1. orthorhombic K2AgNbS4 in Fddd, orthorhombic: r2SCAN+rVV10 shifted to the HSE06 gap real part of the refractive index for E ∥ a at 589 nm 2.46, RI at 589 nm (along b) 2.43, refractive index n_c at 589 nm 2.36
2. monoclinic C4H16Cl4CuN6 in C2/c, monoclinic: r2SCAN+rVV10 ΔE_f -0.4 eV per atom
3. hexagonal GdMgAu in P-62m, hexagonal: r2SCAN meta-GGA magnitude of the spin contribution to the gadolinium magnetic moment in the presence of SOC 7.15 μ_B
4. monoclinic Ca2MgPt2In3 in Cm, monoclinic: r2SCAN meta-GGA ΔE_f -0.8 eV per atom
5. La2IrPt3Sn4 in P-4m2: r2SCAN meta-GGA reflectance (λ = 450 nm) 40 %, reflectance (λ = 550 nm) 50 %, reflectance (λ = 633 nm) 49 %, reflectance (λ = 650 nm) 51 %
6. (NH4)2CdNi(SCN)6 in P21/c: r2SCAN+rVV10 mean Bader basin volume V_Bader of Cd 16.8 Å³, mean Bader basin volume V_Bader of Ni 8.5 Å³, mean Bader basin volume V_Bader of C 11.0 Å³, mean Bader basin volume V_Bader of N 18.2 Å³, mean Bader basin volume V_Bader of H 3.0 Å³, mean Bader basin volume V_Bader of S 28.4 Å³
7. Tl3La2AcTe6 in C2/m: r2SCAN+rVV10 shifted to the HSE06 gap static index of refraction (electronic only) 2.82, ε_∞ 7.93, real part of the complex refractive index at 589 nm 3.16, long-wavelength refractive-index anisotropy 0.005, Δn at 589 nm 0.024, photon energy hν at the 1 per micron onset of direct absorption 2.62 eV
8. CaSn3Te4 in Cmmm: HSE06 hybrid DFT computed smallest direct gap 0.42 eV, computed band gap including spin-orbit coupling 0.14 eV, computed E_g^dir (with SOC) 0.16 eV